Calculated properties

Nb3Ru2Al3 (Pmm2, No. 25) by PBEsol → density of states within about 0.2 eV of the Fermi level 0.596 states/eV per atom
InAgAu2Sn2 (Immm, No. 71), in the unit cell of InCuAu2Sn2 by r2SCAN (remark: doubtful: it relaxed to a cell whose proportions differ from the given one's by over 8%) → density of states within about 0.2 eV of the Fermi level 0.356 states/eV per atom
CuGe2 (I4/mcm), started as Fmmm by PBE → density of states within about 0.2 eV of the Fermi level 0.350 states/eV per atom
AgAl2Au (Cmmm, No. 65) by LDA → density of states within about 0.2 eV of the Fermi level 0.283 states/eV per atom, mean Fermi velocity 8.667 10⁵ m/s
ScNbN2I2 (P-6m2, No. 187), ε_[0001] = -1.5%, uniaxial by PBE+D3(BJ) → density of states within about 0.2 eV of the Fermi level 0.583 states/eV per atom, energy relative to the unstrained cell 0.875 meV/atom, uniaxial stress, positive in tension -0.917 GPa
PbGe9 (Imm2), -4.5% uniaxial strain along [100] by PBEsol → density of states within about 0.2 eV of the Fermi level 0.111 states/eV per atom, energy relative to the unstrained cell 14.71 meV/atom, uniaxial stress, positive in tension -3.975 GPa
Fe6CoPt (P4/mmm, No. 123) by PBE → density of states within about 0.2 eV of the Fermi level 0.581 states/eV per atom, spin polarisation near the Fermi level -40.80 %, largest spin moment on one atom 2.755 μB
NbWMo (Fmm2, No. 42), +3.6% (001) biaxial strain, out-of-plane dimension fixed by PBEsol → density of states within about 0.2 eV of the Fermi level 0.517 states/eV per atom, mean Fermi velocity 7.301 10⁵ m/s, energy relative to the unstrained cell 67.19 meV/atom, mean in-plane stress, positive in tension 17.57 GPa
ordered NbAs0.25P0.75 (Pmm2, No. 25), under biaxial strain of -2% in the (001) plane by r2SCAN → density of states within about 0.2 eV of the Fermi level 0.150 states/eV per atom, energy relative to the unstrained cell 15.89 meV/atom, mean in-plane stress, positive in tension -7.684 GPa
Mn2VSbS5, freestanding sheet by MS2 → density of states within about 0.2 eV of the Fermi level 0.151 states/eV per atom, spin polarisation near the Fermi level 24.64 %, largest spin moment on one atom 4.238 μB
Cr2Tl (I4/mmm, No. 139) by PBE → density of states within about 0.2 eV of the Fermi level 0.969 states/eV per atom, mean Fermi velocity 2.901 10⁵ m/s
TaNbN (P3m1), -0.5% uniaxial strain along [0001] by PBE → density of states within about 0.2 eV of the Fermi level 0.394 states/eV per atom, mean Fermi velocity 6.272 10⁵ m/s, energy relative to the unstrained cell 0.346 meV/atom, uniaxial stress, positive in tension -1.459 GPa